Computed values

- amorphous Ga2O3, Ga atom (neighbours O at 1.87, 1.92, 1.92, 1.94 and 1.96 Å; nearest metal Ga at 2.84 Å; 4.3 Å from the defect) at interstitial H (charge 0; as a hydroxyl; nearest metals Ga at 2.1 Å, Ga at 2.4 Å, Ga at 2.6 Å, Ga at 2.9 Å and Ga at 3.4 Å): r2SCAN meta-GGA (remark: not checked against measurements; a learned potential made the glass; this method's Ga and In couplings were 30 to 70% too small in two measured radicals; the isotropic part lacks core polarization; this form is never the stable one in HSE06) isotropic component of the ⁶⁹Ga hyperfine coupling tensor 42.0 MHz, principal value of A(⁶⁹Ga) with the smallest magnitude 41.1 MHz, ⁶⁹Ga hyperfine tensor eigenvalue of second-largest magnitude 42.0 MHz, ⁶⁹Ga hyperfine principal value (largest in magnitude) 43.0 MHz
- iridium (Fm-3m), free-standing (110) nanofilm (thickness 0.68 nm), 5 monolayers, 300 K, transport along [1-10]: RPBE on rescaled r2SCAN geometries (remark: not checked against measurements; functionals differ widely on its moments) ballistic conductance per unit width G/W 14.6 G₀/nm, area-specific ballistic conductance G_bal/A 1.65 ×10¹⁵ S/m², ballistic conductance per area normalized to the bulk value 0.827, CRTA conductivity divided by the bulk value at identical τ 0.541, majority-spin ballistic conductance fraction G_maj/(G_maj + G_min) 49 %
- the gas-phase dissociation AlCl2(NSi2H6)⁻ → AlCl2⁻ + NSi2H6: ωB97M-V//ωB97X-D3(BJ) (remark: not checked against measurements) energy of dissociation at 0 K 3.49 eV
- reaction Mo((CH3)3CN)2(N(CH3)2)(NH)* → Mo((CH3)3CN)2(N(CH3)2)N* + H* on Mo/N-terminated β-Mo2N(001): optB88-vdW//rev-vdW-DF2 (remark: the same calculation in rev-vdW-DF2 missed its lab check; the program warned about an electronic state) E_a from the adsorbed reactant 1.27 eV